DFT results

* [NbO(HPO₄)(OH)₂(H₂O)]- (solvent: water), distorted octahedral, singlet, ligand bound by 2 phosphoryl O, protonated at phosphoryl O; ligand, in any protonation state: phosphate: B3LYP-D4/C-PCM with no outer waters bond length from Nb to the ligand's phosphoryl O 2.146 Å, Nb–O(oxido) bond length 1.735 Å, Nb–OOH distance 1.947 Å, Nb–O distance to the aqua ligand 2.537 Å